Simulation summary

Compound, Space group, System, Method, Remark, Result
TiReS4, P-6m2, at 2 GPa, rev-vdW-DF2, -, D(E) averaged from about 0.2 eV below to about 0.2 eV above E_F 0.737 states/eV per atom
HfSSe, P3m1, -1% biaxial strain parallel to (0001), PET-OMAD-S+D3(BJ) (machine-learned potential), without LO-TO splitting, highest optical phonon frequency at Γ 314 1/cm
ordered WS1.5Te0.5, Imm2, -, MACE-MPA-0+D3(BJ) (machine-learned potential), -, frequency of the lowest Γ-point optical mode (negative values denote imaginary frequencies) 16.89 1/cm
hafnium zirconium niobium nitride HfZrNbN3, Imm2, -, PET-MAD-S 1.6 (machine-learned potential), -, frequency of the lowest Γ-point optical mode (negative values denote imaginary frequencies) 40.49 1/cm
AuSbAsBr, R3m, -, PET-MAD-S 1.6 (machine-learned potential), -, mean atomic volume 26.7 A^3/atom
Cd6HgSeTe6, Cm, -, WC, doubtful: it includes the strain energy of another functional's geometry, E_form -0.36 eV per atom
PbTiO2Te, Pmm2, -, r2SCAN, -, D(E) averaged from about 0.2 eV below to about 0.2 eV above E_F 0.089 states/eV per atom
Al4PN2Sb, Pmm2, -, PBEsol, -, bulk modulus B_0 110 GPa
Cr2F3Cl3, -, "sheet, +0.8% uniaxial strain in its plane, at right angles to a shortest lattice vector", MACE-MPA-0 (machine-learned potential), -, "strain energy 0.304 meV atom⁻¹; σ_2D (uniaxial, tensile positive) 0.334 N/m"
C15 HfZn2, -, -, PBEsol, -, frequency of the lowest Γ-point optical mode (negative values denote imaginary frequencies) 91.31 1/cm
Na2Sb4O11, R-3c, +2% biaxial strain parallel to (10-10), r2SCAN, doubtful, strain energy 6.700 meV atom⁻¹
CrGeTe3, -, "two-dimensional structure, at the lattice parameters of CrSiTe3", RPBE, -, IP 4.62 eV
Mg2Sb3AsO12, Cmm2, -, PBEsol, -, polycrystalline transverse sound velocity 4.178 km/s; Debye temperature from elastic constants 624.4 K
ordered AgTa0.5Nb0.5O3, R3, -, MACE-MPA-0 (machine-learned potential), without LO-TO splitting, highest optical phonon frequency at Γ 722 1/cm
B1 HfN, -, at a pressure of 10 GPa, PBE, without LO-TO splitting, highest optical phonon frequency at Γ 513 1/cm
ordered In0.5Al0.5P0.5As0.5, R3m, at the lattice parameters of InGaPAs, LDA, -, theoretical band gap 0.63 eV